Ga–P bond cleavage in GaCl₂(H₂O)-PH₂ (a cluster model of GaP) by OH⁻ in aqueous solution, 3 further explicit waters, etchant at 1 mol/L, an alternative to the lowest path found, hydrolysis / PBE0-D3(BJ)/SMD//B3LYP-D4 (remark: this method missed its lab check; the metal has fewer neighbors than in many solids, so may react far more easily than its film; the metal may hold too few waters; ωB97M-V's barriers on metals are below measured ones) / Gibbs free energy barrier at 25 °C (largest rise from the reactants or any preceding minimum): 101.1 kJ mol⁻¹
amorphous Si₃N₄ with surface densities of 4.3 NH₂ and 4.3 NH per nm², reaction N-H* + CoCp(CO)2 → N-Co(CO)2* + CpH (CoCp(CO)2 = dicarbonyl(cyclopentadienyl)cobalt), 1.16 nm² periodic slab, gas held at 10 Pa / transition-state theory on r2SCAN+rVV10 (remark: this method missed its lab check on sticking probabilities; its edge-sharing tetrahedra may be unusually reactive; one patch of a glass that a learned potential made; the slab has a lower form; with estimated vibrations) / log10(A / s⁻¹) for the reaction from the adsorbed state at 250 °C: 10.7 / log10 of the rate constant from the adsorbed state in s⁻¹ at 250 °C: -5.8
isolated Mo adatom on Cu(100) with 25% Ge in the top layer / r2SCAN+rVV10 (remark: the adatom is metastable, as it's lower once it enters or rearranges the surface; the added element's arrangement is assumed) / nearest-neighbour distance to Ge at the preferred adsorption site: 2.56 Å / vertical distance above the outermost atom of the clean surface, at the minimum-energy site: 1.75 Å / net atomic charge from Bader analysis at the most stable site: 0.39 e / adatom spin moment magnitude (Hirshfeld) at the preferred adsorption site: 3.86 Bohr magnetons
perovskite modification of LaAlO₃, (110) film at -2% biaxial strain, space group Imma, pseudocubic axes a ≤ b / PBEsol (remark: the same calculation in r2SCAN+rVV10 missed its lab check; r2SCAN+rVV10 missed a lab check of how strain shifts anatase's soft mode) / soft TO mode frequency for E ∥ a: 192 cm⁻¹ / ω_soft (E ∥ b): 192 cm⁻¹ / soft-mode wavenumber along c: 191 cm⁻¹ / a-axis soft-mode contribution normalized to the a-axis ionic dielectric constant: 0.37 / Δε_soft/ε_ion along b: 0.36 / fraction of the c-axis ionic permittivity due to the soft mode: 0.76
dissociation of gaseous RuF₂(CO)₂ into RuF₂(CO) and CO / B2GP-PLYP-D3(BJ)//ωB97X-D3(BJ) (remark: not checked against measurements; a ground state's spin is unsure) / bond strength (BDE, 0 K): 1.49 eV
amorphous SiOCN network in which 11% of the atoms are hydrogen (simulation cell Si₄₀O₄₀N₁₈C₁₀H₁₄), reaction Si-C + H2 → Si-H + H-C of one molecule with one Si-C bond, at one 1.99 Å bond picked for a low transition state, with the attacked Si bonded to 2 O, 1 N and 1 C, and the leaving C to 4 Si at angles of 101°, 109° and 119° to the bond, with the molecule beside it, before it reacts / r2SCAN+rVV10 (remark: the glass is a bond-switching model) / internuclear distance r between the attacked silicon and the leaving carbon: 1.99 Å / r(Si_attacked–H_mol) for the molecule's attacking atom: 4.61 Å / distance d(H–H) between the molecule's attacking atom and the atom being transferred: 0.75 Å / interatomic distance between the departing C and the migrating H: 6.41 Å
fluorinated α-Al2O3(0001), with 5.1 terminal F and 5.1 bridging F per nm², band of the Al-F stretch of F bonded to Al (mixed with the motion of the slab's own bonds; 7 modes per cell), computational cell 1.4 nm² in area / rev-vdW-DF2 (remark: not checked against measurements) / IR intensity per cell with the field normal to the surface: 490 km/mol
gas-phase dissociation GaMe2(CH2Ph)⁻ → GaMe(CH2Ph) + CH3⁻ / ωB97M-V//ωB97X-D3(BJ) (remark: not checked against measurements) / ΔE of dissociation at 0 K: 3.30 eV
monoclinic ZrO2 (P21/c), interstitial Cl / r2SCAN with HSE06 band edges (remark: a lower state may be missing; a further charge may be stable) / highest stable charge q: 3 e / lowest stable charge state q: -1 e
gas-phase ion-pair formation e⁻ + Et2S2 → CH3CH2SSCH2⁺ (rearranged) + CH3⁻ + e⁻, parent molecule: diethyl disulfide / r2SCAN-D4//ωB97X-D3(BJ) (remark: not checked against measurements) / thermochemical threshold Eth(0 K): 10.13 eV
quartz (SiO₂) (P3₂21, #154), P–B defect pair (P(Si)–B(Si)), lowest-energy structure taken separately for each charge / DD-r2SCAN (remark: not checked against measurements) / lowest principal value of the force dipole tensor at defect charge q = 0 (positive when it dilates the crystal): -6.9 eV / middle principal value of the elastic dipole tensor Pij at q = 0 (positive = expands the crystal): -4.4 eV / maximum eigenvalue of the elastic dipole tensor Pij for q = 0 (positive = expansive): 0.9 eV
amorphous In-Ga-O with In:Ga = 1:1, In atom (bonded to 6 O; to 7 O without the defect; 2.73 Å from the defect) at interstitial H (charge +1; as a hydroxyl; nearest metals Ga at 2.5 Å, Ga at 2.7 Å, In at 2.7 Å, In at 2.7 Å and Ga at 2.8 Å) / r2SCAN (remark: such values missed their lab check, which had only other elements; a learned potential made the glass) / ¹¹⁵In NMR quadrupolar coupling parameter C_Q: -183 MHz / asymmetry parameter η of the electric field gradient tensor: 0.33
bcc Ta / r2SCAN + Boltzmann transport (remark: the mean free path is too short for Boltzmann transport to be reliable) / phonon-limited electron mean free path at 295 K, calculated as ρλ divided by the phonon-limited resistivity: 3.11 nm / current-weighted average mean free path of electrons at 295 K: 3.47 nm
the gas-phase dissociation Si(O)H⁺ (rearranged) → SiO⁺ + H / ωB97M-V//ωB97X-D3(BJ) (remark: not checked against measurements) / ΔE of dissociation at 0 K: 6.31 eV
w-ZnO with 8.33% Al and 4.17% compensating vacancies on the cation sublattice, zero pressure, one Zn₄₂Al₄O₄₈ SQS, single-domain state / r2SCAN (remark: not checked against measurements) / C11: 194 GPa / C12: 113 GPa / C13: 99 GPa / C33: 199 GPa / C44: 38 GPa
gas-phase reaction CoBr2 + SiH4 → CoHBr + SiH3Br / PBE0-D3(BJ) (remark: not checked against measurements) / enthalpy of reaction at 298 K: 83.8 kJ mol⁻¹ / entropy of reaction at 298 K and 1 bar: 23 J/(mol K)
loss of one O atom from adsorbed CH₃CO to the Pt(111) surface, leaving CH₃C* and O* / r2SCAN+rVV10//rev-vdW-DF2 (remark: the same calculation in rev-vdW-DF2 missed its lab check) / barrier height from the adsorbed reactant to the transition state: 2.06 eV
amorphous HfO2 with 6.7 OH per nm², (cyclopentadienyl)tris(dimethylamido)hafnium adsorbed on a full inhibitor layer of pivalic acid (bound by tBuCOOH + OH* → C5H9O2* + H2O; 3.3 per nm²), less one molecule per cell,, 1.19 nm² cell / transition-state theory on r2SCAN+rVV10 (remark: not checked against measurements; one patch of a glass that a learned potential made; with estimated vibrations) / kB T² d ln k_des/dT for molecular desorption at 250 °C: 0.97 eV / log10(A_des / s⁻¹) for molecular desorption at 250 °C: 19.1 / log10 of the rate coefficient for molecular desorption in s⁻¹ at 150 °C: 7.6 / log10 of the rate coefficient for molecular desorption in s⁻¹ at 250 °C: 9.8 / log10 of the rate coefficient for molecular desorption in s⁻¹ at 350 °C: 11.3
sandwich of non-crystalline SiO₂ between ruthenium (0001) slabs enriched in oxygen by 1.1 atoms per nm², model's 66 O atoms bonded to two Si in the amorphous SiO2 in a stack / PBEsol on r2SCAN geometries (remark: atoms' shifts narrowly missed their lab check; one small model of the interface; the shift's zero is unsure by a few tenths of an eV) / mean O 1s binding energy shift in the initial-state approximation, relative to the average binding energy in amorphous SiO₂ at 3–5.5 Å from the metal: -0.09 eV / minimum initial-state contribution to the O 1s binding-energy shift, measured from the mean line 3 to 5.5 Å into the amorphous SiO₂ from the metal: -0.68 eV / highest oxygen 1s core-level binding-energy shift (initial state) from the average over the amorphous SiO₂ region 3 to 5.5 Å from the metal: 0.48 eV
gaseous VI, name: vanadium monoiodide / ωB97M-V without VV10//ωB97X-D3(BJ) (remark: not checked against measurements) / electronic contribution to the mean static polarizability: 14.4 Å³
organosilicate glass (SiCOH) with CH3/Si = 2/3 (Si₂₇C₁₈O₄₅H₅₄ model), reaction Si-O + HCl → Si-Cl + H-O of one molecule with one Si-O bond, a single typical 1.62 Å bond between the attacked Si (bound to 3 O, 1 C) and the leaving O (bound to 2 Si, bond angle 150°) / r2SCAN on r2SCAN+rVV10 geometries (remark: the same calculation in r2SCAN+rVV10 missed its lab check on reaction energies; the glass is a bond-switching model) / energy of the product minus that of the free molecule plus the empty glass: 0.74 eV
O-vacancy defect near the interface between Si₄O₅N₂ and Si(001), 4.7 Å into the amorphous Si4O5N2 from interface 1, total charge 0, reaction: among the atoms of Si-Si + H2, a step that breaks H-H and forms Si-H and Si-H / HSE06 (remark: one path at one site in one model; may include a change elsewhere in the stack; not checked against measurements) / energy of reaction (final minus initial state): -2.75 eV
InGaZnO₄ quenched into the amorphous state at 270 K ps⁻¹, O atom (neighbours Zn at 1.94 Å (which has 4 O), Zn at 1.94 Å (4 O), Zn at 2.02 Å (4 O), In at 2.22 Å (4 O); 2.97 Å from the defect) at an O vacancy (charge +1; the missing O was bonded to 1 In and 3 Zn; nearest metals In at 1.8 Å, Zn at 2.2 Å, Zn at 2.4 Å, Zn at 2.5 Å and Ga at 3.5 Å) / r2SCAN (remark: not checked against measurements; a learned potential made the glass; it may ionize in a larger cell; this form is never the stable one in HSE06) / isotropic component of the ¹⁷O hyperfine tensor: -93.0 MHz / ¹⁷O hyperfine principal value (smallest in magnitude): -76.0 MHz / ¹⁷O hyperfine tensor eigenvalue of second-largest magnitude: -76.0 MHz / ¹⁷O hyperfine tensor eigenvalue of greatest magnitude: -126 MHz
gaseous AlH(OSiH3), name: hydrido(siloxo)aluminium / ωB97X-D3(BJ) / stockholder (Hirshfeld) charge on Al: 0.43 e / net Hirshfeld charge on the single-atom hydrogen ligand of the central aluminum: -0.14 e / Hirshfeld charge on the siloxo ligand: -0.29 e / Hirshfeld Nα − Nβ for the Al atom: 0.79 / Hirshfeld ρs of the terminal H at the central Al: 0.14 / Hirshfeld spin population on the siloxo ligand: 0.07